Computed values

transition-state theory on RPBE with r2SCAN+rVV10's prefactor predicts that a single Ir adatom on 1.5% biaxially tensile-strained Cu(111) (remark: not checked against measurements; functionals disagree on its spin; only a scale, as the barrier is under 3 kT) has a hop frequency per pathway in the easiest direction at 25 °C of 8.1e+10 s⁻¹, a hop frequency per pathway in the easiest direction at 100 °C of 1.5e+11 s⁻¹, a hop frequency per pathway in the easiest direction at 250 °C of 2.9e+11 s⁻¹ and a hop frequency per pathway in the easiest direction at 400 °C of 4.2e+11 s⁻¹. transition-state theory on RPBE predicts that a single ruthenium adatom on the (0001) surface of cobalt with quarter-monolayer oxygen coverage (remark: not checked against measurements; functionals disagree on its spin; the added element's arrangement is assumed; the prefactor is assumed, and may be tenfold off) has a hop frequency per pathway in the easiest direction at 25 °C of 6.4e+08 s⁻¹, a hop frequency per pathway in the easiest direction at 100 °C of 5e+09 s⁻¹, a hop frequency per pathway in the easiest direction at 250 °C of 5.8e+10 s⁻¹ and a hop frequency per pathway in the easiest direction at 400 °C of 2.4e+11 s⁻¹. transition-state theory on PBEsol with r2SCAN+rVV10's prefactor gives a single Mo adatom on W(110) with Al in a quarter of its top layer (remark: not checked against measurements; the added element's arrangement is assumed) a hop frequency per pathway in the easiest direction at 25 °C of 3e-15 s⁻¹, a hop frequency per pathway in the easiest direction at 100 °C of 8.5e-10 s⁻¹, a hop frequency per pathway in the easiest direction at 250 °C of 0.0014 s⁻¹ and a hop frequency per pathway in the easiest direction at 400 °C of 3.9 s⁻¹. transition-state theory on r2SCAN+rVV10 predicts that a single Ru adatom on Ir(111) under 3% of biaxial tension (remark: not checked against measurements; functionals disagree on its spin) has a hop frequency per pathway in the easiest direction at 25 °C of 400000 s⁻¹, a hop frequency per pathway in the easiest direction at 100 °C of 1e+07 s⁻¹, a hop frequency per pathway in the easiest direction at 250 °C of 3.9e+08 s⁻¹ and a hop frequency per pathway in the easiest direction at 400 °C of 3e+09 s⁻¹. transition-state theory on r2SCAN+rVV10 with PBEsol's prefactor predicts that a lone Cu ad-atom on Hf(0001) (remark: this method missed its lab check on barriers; the slab's magnetism may be an artefact; only a scale, as the barrier is under 3 kT) has a hop frequency per pathway in the easiest direction at 250 °C of 1.7e+11 s⁻¹ and a hop frequency per pathway in the easiest direction at 400 °C of 2.9e+11 s⁻¹. transition-state theory on PBEsol with r2SCAN+rVV10's prefactor predicts that a single Mo adatom on Mo(110) under 3% biaxial compressive strain (remark: not checked against measurements) has a hop frequency per pathway in the easiest direction at 25 °C of 190 s⁻¹, a hop frequency per pathway in the easiest direction at 100 °C of 20000 s⁻¹, a hop frequency per pathway in the easiest direction at 250 °C of 4e+06 s⁻¹ and a hop frequency per pathway in the easiest direction at 400 °C of 7.5e+07 s⁻¹. transition-state theory on r2SCAN+rVV10 gives a single tungsten adatom on the (0001) surface of ruthenium with quarter-monolayer chlorine coverage (remark: not checked against measurements; the adatom is metastable, as it's lower once it enters or rearranges the surface; it has partly or wholly broken a bond of the surface; the slab's magnetism may be an artefact; the added element's arrangement is assumed; the prefactor is assumed, and may be tenfold off) a hop frequency per pathway in the easiest direction at 25 °C of 1.4e-06 s⁻¹, a hop frequency per pathway in the easiest direction at 100 °C of 0.0099 s⁻¹, a hop frequency per pathway in the easiest direction at 250 °C of 260 s⁻¹ and a hop frequency per pathway in the easiest direction at 400 °C of 77000 s⁻¹. transition-state theory on RPBE with PBEsol's prefactor gives a single Cu adatom on Rh(111) under 3% of biaxial compression (remark: not checked against measurements; only a scale, as the barrier is under 3 kT) a hop frequency per pathway in the easiest direction at 100 °C of 1.1e+11 s⁻¹, a hop frequency per pathway in the easiest direction at 250 °C of 2.6e+11 s⁻¹ and a hop frequency per pathway in the easiest direction at 400 °C of 4e+11 s⁻¹. transition-state theory on RPBE predicts that a lone Ti ad-atom on Ni(111) (remark: the same calculation in r2SCAN+rVV10 missed its lab check on barriers; only a scale, as the barrier is under 3 kT) has a hop frequency per pathway in the easiest direction at 250 °C of 2e+11 s⁻¹ and a hop frequency per pathway in the easiest direction at 400 °C of 3.7e+11 s⁻¹. transition-state theory on r2SCAN+rVV10 gives a single Cu adatom on Ta(110) with In in a quarter of its top layer (remark: not checked against measurements; the added element's arrangement is assumed) a hop frequency per pathway in the easiest direction at 25 °C of 0.25 s⁻¹, a hop frequency per pathway in the easiest direction at 100 °C of 99 s⁻¹, a hop frequency per pathway in the easiest direction at 250 °C of 93000 s⁻¹ and a hop frequency per pathway in the easiest direction at 400 °C of 4.1e+06 s⁻¹. transition-state theory on r2SCAN+rVV10 gives Nb/graphene (single adatom) (remark: this method missed its lab check on barriers; functionals disagree on its spin; the prefactor is assumed, and may be tenfold off) a hop frequency per pathway in the easiest direction at 25 °C of 1.2e+09 s⁻¹, a hop frequency per pathway in the easiest direction at 100 °C of 8.6e+09 s⁻¹, a hop frequency per pathway in the easiest direction at 250 °C of 8.5e+10 s⁻¹ and a hop frequency per pathway in the easiest direction at 400 °C of 3.2e+11 s⁻¹. transition-state theory on rev-vdW-DF2 with r2SCAN+rVV10's prefactor predicts that an isolated Rh adatom on F-passivated Si(111) with one F per top-layer Si atom (remark: the same calculation in r2SCAN+rVV10 missed its lab check on barriers; it lies within the top layers, so is no ordinary adatom; an idealized termination) has a hop frequency per pathway in the easiest direction at 25 °C of 7e-16 s⁻¹, a hop frequency per pathway in the easiest direction at 100 °C of 2e-10 s⁻¹, a hop frequency per pathway in the easiest direction at 250 °C of 0.00031 s⁻¹ and a hop frequency per pathway in the easiest direction at 400 °C of 0.86 s⁻¹.